DFT results

CoFe (space group P-6m2) by GGA-PBE (remark: doubtful: a missing or small moment may come from starting with too little spin, or none) => resistivity times mean free path, ρλ (in the basal plane) 4.253 10⁻¹⁶ Ω m², resistivity times mean free path, ρλ (along c) 4.131 10⁻¹⁶ Ω m²
PtAuSn$_{8}$ (space group C222) by SevenNet-0 (machine-learned potential) => lowest optical phonon at the zone centre (negative if imaginary) 21.45 cm⁻¹
W$_{3}$MoS$_{4}$Te$_{4}$ (space group Pm), +3% [010] uniaxial strain, lateral dimensions fixed by GGA-PBEsol => density of states within about 0.4 eV of the Fermi level 0.321 states/eV per atom
Sr2HfZrO6 (space group I4/m) by LDA (remark: doubtful) => hole mass (harmonic mean over directions) 0.819 m_e
SrCo$_{2}$As$_{2}$ (space group I4/mmm) by r²SCAN => magnetic moment 0.24 μB/atom
S$_{3}$MoO$_{12}$ (space group R$\bar{3}$) by GGA-PBE => density 3.826 g/cm³, mean distance to the nearest neighbour 1.598 Å, lattice constant a 10.19 Å, lattice constant c 5.566 Å, mean distance from the S site to its 6 nearest neighbours 1.779 Å
LaAgSTe (space group P2$_{1}$/c) by PBEsol+D3(BJ) => volume 23.5 Å³/atom
CaFCl (space group P6$_{3}$/mmc), +1.5% [1$\bar{1}$00] uniaxial strain, lateral dimensions fixed by PBE+D3 => hole mass (harmonic mean over directions) 1.422 m_e
NiAgCu$_{2}$ (space group R3m) by LDA => density of states within about 0.2 eV of the Fermi level 0.538 states/eV per atom, mean Fermi velocity 5.409 10⁵ m/s
Ba$_{2}$ZrPbO$_{6}$ (space group I4/m), biaxially strained by +1.6% in the (001) plane by LDA => theoretical smallest direct gap 2.316 eV
Ta$_{2}$VN$_{3}$ (space group P$\bar{6}$) by PET-OMat-S (machine-learned potential) => volume 10.8 Å³/atom
PtNi$_{3}$Si$_{4}$ (space group Pm), biaxially strained by -1% in the (001) plane by GGA-PBEsol => density of states within about 0.2 eV of the Fermi level 0.279 states/eV per atom, energy relative to the unstrained cell 2.662 meV/atom, mean in-plane stress, positive in tension -3.252 GPa